First-principles data

formula	symmetry	system	functional	static refractive index (independent-particle approximation with spin-orbit coupling)	independent-particle birefringence in the long-wavelength limit including SOC
LiMg11HgAu5Al6O24	P-1	gap: HSE06, wavelength: 589, thickness: 500	r2SCAN with spin-orbit coupling, by independent particles and with the shift to HSE06's gap, at long wavelengths	2.28	0.351